Relaxed structures from a DFT study of these cases:
- solid Os(cod)(C6H4F2) (C6H4F2 has SMILES Fc1ccc(F)cc1); molecular crystal, hypothetical packing copied from the Ru analogue
- gaseous Os(cod)(C6H4F2) (C6H4F2 has SMILES Fc1ccc(F)cc1); hypothetical packing copied from the Ru analogue

They can include metastable forms, forms that only their symmetry keeps from distorting, and reference structures, such as a clean host or a free molecule. Many lattices were held, and may come from another functional.

The crystal (OsC14H16F2), relaxed in rev-vdW-DF2 with the lattice free:
{"group": "P2_12_12_1", "cell": {"a": 6.334, "b": 7.655, "c": 23.953}, "sites": [["C", "4a", 0.0008, 0.6494, 0.2164], ["C", "4a", 0.0041, 0.8848, 0.1482], ["C", "4a", 0.0549, 0.6347, 0.6246], ["C", "4a", 0.0569, 0.8537, 0.9233], ["C", "4a", 0.0842, 0.5156, 0.5735], ["C", "4a", 0.11, 0.7418, 0.1726], ["C", "4a", 0.1441, 0.8301, 0.4438], ["C", "4a", 0.1447, 0.8729, 0.3814], ["C", "4a", 0.1449, 0.9963, 0.4799], ["C", "4a", 0.1622, 0.1138, 0.8493], ["C", "4a", 0.1823, 0.6632, 0.796], ["C", "4a", 0.2015, 0.2081, 0.267], ["C", "4a", 0.2101, 0.4262, 0.341], ["C", "4a", 0.2365, 0.1522, 0.4489], ["F", "4a", 0.1056, 0.9758, 0.1073], ["F", "4a", 0.2005, 0.8798, 0.7243], ["H", "4a", 0.0028, 0.7514, 0.4533], ["H", "4a", 0.0077, 0.8211, 0.3587], ["H", "4a", 0.0184, 0.5292, 0.008], ["H", "4a", 0.0251, 0.624, 0.7823], ["H", "4a", 0.03, 0.2293, 0.5772], ["H", "4a", 0.0527, 0.5872, 0.5344], ["H", "4a", 0.0745, 0.5399, 0.2381], ["H", "4a", 0.0877, 0.7734, 0.614], ["H", "4a", 0.1709, 0.1601, 0.8057], ["H", "4a", 0.1733, 0.5997, 0.6565], ["H", "4a", 0.1859, 0.2792, 0.4658], ["H", "4a", 0.2128, 0.4694, 0.8644], ["H", "4a", 0.2195, 0.2544, 0.9541], ["H", "4a", 0.2273, 0.2896, 0.6612], ["H", "4a", 0.2317, 0.9752, 0.5195], ["H", "4a", 0.2497, 0.5265, 0.0712], ["Os", "4a", 0.2038, 0.1411, 0.3595]]}

A free molecule (14 C, 2 F, 16 H and 1 Os atoms), relaxed in rev-vdW-DF2:
33
pbc="F F F"
H -2.91 -0.636 -0.884
H -2.289 -0.553 -2.524
H -1.164 -1.753 2.331
H -2.523 -2.049 1.239
H -2.777 1.743 -1.161
H -1.426 1.603 -2.293
H -2.936 0.298 0.97
H -2.262 0.291 2.591
H -0.35 -1.682 -1.866
H -0.077 -2.571 0.353
H -0.383 2.544 -0.346
H -0.486 1.634 1.878
H 2.478 -1.976 -1.397
H 2.502 -0.047 2.496
H 2.405 0.33 -2.568
H 2.275 2.25 1.327
F 2.715 -2.318 1.173
F 2.395 2.612 -1.249
C -2.043 -0.306 -1.479
C -1.63 -1.408 1.392
C -1.822 1.209 -1.342
C -2.02 0.072 1.539
C -0.796 -1.086 -1.058
C -0.618 -1.617 0.277
C -0.808 1.534 -0.256
C -0.884 0.99 1.083
C 2.472 -1.046 -0.825
C 2.452 0.042 1.411
C 2.398 0.238 -1.482
C 2.358 1.325 0.754
C 2.603 -1.092 0.583
C 2.442 1.383 -0.658
Os 0.707 0.041 -0.01

A free molecule (14 C, 2 F, 16 H and 1 Os atoms), relaxed in rev-vdW-DF2:
33
pbc="F F F"
H -2.885 -0.903 -0.72
H -2.236 -1.24 -2.318
H -1.225 -1.07 2.698
H -2.565 -1.622 1.685
H -2.788 1.322 -1.591
H -1.431 0.921 -2.651
H -2.941 0.577 0.823
H -2.277 0.987 2.397
H -0.305 -2.143 -1.337
H -0.095 -2.372 1.049
H -0.396 2.344 -1.04
H -0.495 2.098 1.351
H 2.538 -0.72 2.343
H 2.227 2.612 -0.416
H 2.518 -2.347 0.333
H 2.358 0.994 -2.429
F 2.517 1.904 2.076
F 2.639 -1.615 -2.167
C -2.013 -0.723 -1.37
C -1.665 -0.975 1.69
C -1.822 0.779 -1.629
C -2.032 0.497 1.442
C -0.765 -1.345 -0.738
C -0.631 -1.478 0.696
C -0.816 1.397 -0.671
C -0.884 1.253 0.767
C 2.489 -0.36 1.314
C 2.341 1.536 -0.274
C 2.506 -1.264 0.188
C 2.385 0.633 -1.4
C 2.489 1.022 1.036
C 2.55 -0.74 -1.125
Os 0.71 0.04 -0.013
